DFT results

B31 NiSi, uniaxial strain ε = +0.5% along [010] | GFN1-xTB (tight binding) (remark: doubtful: it relaxed to a cell whose proportions differ from the given one's by over 8%) | E_strained − E_unstrained: 0.133 meV per atom | uniaxial stress (tension positive): 0.237 GPa
BaPbTiSnO6 (P42/mmc), -1.6% uniaxial strain along [001] | CHGNet 0.3.0 (machine-learned potential) | E_strained − E_unstrained: 1.826 meV per atom | uniaxial stress (tension positive): -2.720 GPa
orthorhombic ordered Cd₀.₅Zn₀.₅O (Pmc2₁), (010) in-plane biaxial strain of +1.5% | PBE+D3(BJ) | E_strained − E_unstrained: 2.187 meV per atom | average in-plane stress (tensile positive): 1.710 GPa
tetragonal ZnO (P4/mmm), (001)-plane biaxial strain: -3%, cell clamped out of plane | rev-vdW-DF2 | E_strained − E_unstrained: 45.51 meV per atom | average in-plane stress (tensile positive): -18.09 GPa
rutile (TiO₂), (100) in-plane biaxial strain of +1.5% | LDA | E_strained − E_unstrained: 4.482 meV per atom | average in-plane stress (tensile positive): 4.986 GPa
orthorhombic tridymite (SiO₂) (C222₁), (001) in-plane biaxial strain of +1.2% | non-SCC DFTB (tight binding) | E_strained − E_unstrained: 0.940 meV per atom | average in-plane stress (tensile positive): 0.898 GPa
tetragonal ordered Ba₀.₅Sr₀.₅TiO₃ (P4/mmm), (100) in-plane biaxial strain of +2.4% | revPBE | E_strained − E_unstrained: 13.22 meV per atom | average in-plane stress (tensile positive): 6.613 GPa
monoclinic ordered In₀.₄Ga₀.₆P₀.₄As₀.₆ (Cm), (010) in-plane biaxial strain of +1.5% | MACE-MPA-0 (machine-learned potential) | E_strained − E_unstrained: 4.281 meV per atom | average in-plane stress (tensile positive): 1.817 GPa
Ga4P3N (Cm), +2.4% biaxial strain in the (010) plane | PBE | E_strained − E_unstrained: 11.87 meV per atom | average in-plane stress (tensile positive): 4.256 GPa
rhombohedral WTiNa₂O₆ (R3), uniaxial strain ε = -1.5% along [112̄0] | SevenNet-l3i5 (machine-learned potential) | E_strained − E_unstrained: 1.447 meV per atom | uniaxial stress (tension positive): -2.672 GPa
monoclinic ordered CdScIn₀.₅Ga₀.₅O₄ (C2/m), (010) in-plane biaxial strain of -1% | PBE | E_strained − E_unstrained: 2.129 meV per atom | average in-plane stress (tensile positive): -2.356 GPa
rock salt SnTe, (001)-plane biaxial strain: +3%, cell clamped out of plane | PBE | E_strained − E_unstrained: 20.16 meV per atom | average in-plane stress (tensile positive): 2.989 GPa
tetragonal V₄SrNa₂O₁₂ (P4/nbm), uniaxial strain ε = +1.5% along [110] | MACE-MPA-0 (machine-learned potential) | E_strained − E_unstrained: 0.608 meV per atom | uniaxial stress (tension positive): 0.836 GPa
monoclinic LaKSiS₄ (P2₁/m), (001) in-plane biaxial strain of -1.2% | PBEsol | E_strained − E_unstrained: 1.589 meV per atom | average in-plane stress (tensile positive): -0.798 GPa
cubic Ti₂C (Fd3̄m), (001)-plane biaxial strain: +1%, cell clamped out of plane | PET-OMat-S (machine-learned potential) | E_strained − E_unstrained: 2.440 meV per atom | average in-plane stress (tensile positive): 2.870 GPa
tistarite (Ti₂O₃), (0001) in-plane biaxial strain of +3% | PBEsol | E_strained − E_unstrained: 17.98 meV per atom | average in-plane stress (tensile positive): 9.577 GPa
MgGeSn2N4 (C2), +3% shear strain between [001] and [010] | r2SCAN+rVV10 | E_strained − E_unstrained: 1.641 meV per atom | tangential stress: 1.191 GPa
monoclinic ordered Zr₀.₇₅Ti₀.₂₅PtSi (Pm), (001) in-plane biaxial strain of +1% | PBEsol | E_strained − E_unstrained: 3.462 meV per atom | average in-plane stress (tensile positive): 3.489 GPa
ZnSnO3 (C2/m), +4.5% uniaxial strain along [001], other dimensions held | PET-OMat-S (machine-learned potential) | E_strained − E_unstrained: 13.34 meV per atom | uniaxial stress (tension positive): 7.149 GPa
orthorhombic ordered Hf₀.₅Zr₀.₅N (Pmmn), (001) in-plane biaxial strain of -2% | r2SCAN (remark: doubtful) | E_strained − E_unstrained: 19.06 meV per atom
orthorhombic NbKO₃, (100) in-plane biaxial strain of +1% | PET-OMat-S (machine-learned potential) | E_strained − E_unstrained: 0.996 meV per atom | average in-plane stress (tensile positive): 1.082 GPa
PdZnAl4 (I422), +2.4% biaxial strain in the (100) plane, other dimensions held | PET-OMat-S (machine-learned potential) | E_strained − E_unstrained: 11.47 meV per atom | average in-plane stress (tensile positive): 4.415 GPa
trigonal NbSrSbS₆ (P312), +3% axial strain along [0001] at fixed cross-section | MACE-MPA-0 (machine-learned potential) | E_strained − E_unstrained: 2.842 meV per atom | uniaxial stress (tension positive): 1.140 GPa
cubic ordered BaZr₀.₅Ti₀.₅O₃ (Fm3̄m), uniaxial strain ε = +1% along [001] | PW91 (remark: doubtful: it includes the strain energy of another functional's geometry) | E_strained − E_unstrained: -1.385 meV per atom
V2O5, sheet, +1.5% biaxial strain in its plane | PET-OMAD-S (machine-learned potential) | E_strained − E_unstrained: 3.753 meV per atom | average in-plane stress (tensile positive): 2.495 N/m
orthorhombic ordered Ta₀.₅Nb₀.₅N (Pmm2), (010) in-plane biaxial strain of +1% | PET-OMat-S (machine-learned potential) | E_strained − E_unstrained: 5.205 meV per atom | average in-plane stress (tensile positive): 7.294 GPa
cubic ordered Mg₀.₇₅Zn₀.₂₅O (Pm3̄m), uniaxial strain ε = +2.4% along [111] | rigid-ion Morse (force field) | E_strained − E_unstrained: 4.597 meV per atom | uniaxial stress (tension positive): 6.598 GPa
tetragonal Sn₂LaNaO₆ (I4̄2m), (110) in-plane biaxial strain of +1% | PBEsol | E_strained − E_unstrained: 2.199 meV per atom | average in-plane stress (tensile positive): 2.951 GPa
4H-Si, (112̄0)-plane biaxial strain: +3%, cell clamped out of plane | CHGNet 0.3.0 (machine-learned potential) | E_strained − E_unstrained: 13.49 meV per atom | average in-plane stress (tensile positive): 3.280 GPa
In4Ga3AlN8 (Pm), +3% shear strain between [001] and [010] | GFN1-xTB (tight binding) | E_strained − E_unstrained: 1.227 meV per atom | tangential stress: 0.880 GPa
orthorhombic W₆Nb (Fmmm), uniaxial strain ε = +0.5% along [001] | PET-OMat-S (machine-learned potential) | E_strained − E_unstrained: 0.364 meV per atom | uniaxial stress (tension positive): 1.473 GPa
Mg2TiGeO6 (R3), -3% biaxial strain in the (0001) plane, other dimensions held | PET-OMAD-S (machine-learned potential) | E_strained − E_unstrained: 27.70 meV per atom | average in-plane stress (tensile positive): -15.77 GPa